Calculated properties

## (010) ordered Cd₀.₂₅Zn₀.₇₅S surface [Cm, no. 8], 9.6 Å film
DFT (LDA) results
ionization energy: 6.13 eV